DFT results

Within HSE, near-interface N_O plus H in an a-HfO₂/a-In₃GaZn₂O₈ stack (in the amorphous In₃GaZn₂O₈, 2.6 Å away from interface 1) (remark: one site in one model; includes a wider rearrangement of the stack; its depth differs with its charge; the passivant doesn't stay bonded at the defect; a nearby site is lower; a lower state of another sort isn't counted; not checked against measurements) is found to have a H binding energy relative to interstitial H 6.3 Å into a-In₃GaZn₂O₈, positive if bound, EF at the VBM of a-In₃GaZn₂O₈ of -1.01 eV and a binding energy (positive if bound) relative to interstitial H 6.3 Å into the amorphous In₃GaZn₂O₈, Fermi level at mid-gap of amorphous In₃GaZn₂O₈ of -0.94 eV.